Simulation summary

According to DFT (r2SCAN), rhombohedral La3MnCo8 in R3m, #160 has a Co–Co nearest-neighbor distance of 2.45 Å, a nearest-neighbour bond length d(Mn–Co) of 2.86 Å and a nearest-neighbour bond length d(La–Co) of 2.93 Å.
At the r²SCAN+rVV10 level, La8PtAs3Te4 in R-3m shows a nearest-neighbour bond length d(La–Pt) of 3.00 Å, a nearest-neighbour bond length d(La–As) of 3.05 Å and a nearest-neighbour bond length d(La–Te) of 3.27 Å.
At the DFT (r2SCAN) level, orthorhombic La8AgIn2 in Immm, #71 shows a nearest-neighbour bond length d(La–Ag) of 3.09 Å, a La–La nearest-neighbor distance of 3.23 Å and a nearest-neighbour bond length d(La–In) of 3.38 Å.
At the DFT (r2SCAN) level, TiAl3-type Pd3Tl in I4/mmm, #139 shows a Pd–Pd nearest-neighbor distance of 2.82 Å and a nearest-neighbour bond length d(Pd–Tl) of 2.82 Å.
At the DFT (r2SCAN) level, tetragonal SrRuPdAs2 in I-4m2, #119 shows a nearest-neighbour bond length d(Pd–As) of 2.47 Å, a nearest-neighbour bond length d(Ru–As) of 2.47 Å and a nearest-neighbour bond length d(Sr–As) of 3.33 Å.
At the DFT (r2SCAN) level, cubic MgZrRuIr in F-43m, #216 shows a nearest-neighbour bond length d(Mg–Ir) of 2.76 Å, a nearest-neighbour bond length d(Mg–Ru) of 2.76 Å and a nearest-neighbour bond length d(Zr–Ru) of 2.76 Å.
According to DFT (r2SCAN), orthorhombic BaAc2NpN5 in Immm, #71 has a nearest-neighbour bond length d(Np–N) of 2.12 Å, a nearest-neighbour bond length d(Ac–N) of 2.59 Å and a nearest-neighbour bond length d(Ba–N) of 3.18 Å.
According to DFT (r2SCAN), tetragonal Rh4IrGa5 in P4/mmm, #123 has a nearest-neighbour bond length d(Rh–Ga) of 2.59 Å and a nearest-neighbour bond length d(Ir–Ga) of 2.62 Å.
According to r²SCAN+rVV10, trigonal RbCuGa2Br8 in P-3, #147 has a nearest-neighbour bond length d(Ga–Br) of 2.34 Å, a nearest-neighbour bond length d(Cu–Br) of 2.65 Å and a nearest-neighbour bond length d(Rb–Br) of 3.76 Å.
At the r²SCAN+rVV10 level, tetragonal ordered Cs0.5K0.5MgP in P4mm, #99 shows a nearest-neighbour bond length d(Mg–P) of 2.62 Å, a nearest-neighbour bond length d(K–P) of 3.41 Å and a nearest-neighbour bond length d(Cs–P) of 3.57 Å.
At the r²SCAN+rVV10 level, monoclinic Cs3La2CeSe6 in C2/m, #12 shows a nearest-neighbour bond length d(Ce–Se) of 3.00 Å, a nearest-neighbour bond length d(La–Se) of 3.03 Å and a nearest-neighbour bond length d(Cs–Se) of 3.61 Å.
According to DFT (r2SCAN), orthorhombic Sr2Rh5Zn5 in Pmmm, #47 has a nearest-neighbour bond length d(Rh–Zn) of 2.52 Å, a Zn–Zn nearest-neighbor distance of 2.59 Å and a nearest-neighbour bond length d(Sr–Zn) of 3.01 Å.